Calculated properties

clean Co(0001), ordered monolayer of the carboxylic acid C8H8O2 (R-COOH → RCOO* + ½ H2, R = benzyl), grafting density 3.17 molecules/nm², 1 per simulation cell by r2SCAN+rVV10 on rev-vdW-DF2 geometries (remark: not checked against measurements; uncertain by about 0.2 μB) => change in the ferromagnetic slab's spin magnetic moment on monolayer formation 0.4 μB per molecule
clean Ni(111), ordered monolayer of the phosphonic acid C11H25O4P (R-PO(OH)2 → RPO3H* + ½ H2, R = 11-hydroxyundecyl), grafting density 3.85 molecules/nm², 1 per simulation cell by rev-vdW-DF2 (remark: not checked against measurements; uncertain by about 0.2 μB) => change in the ferromagnetic slab's spin magnetic moment on monolayer formation 0.2 μB per molecule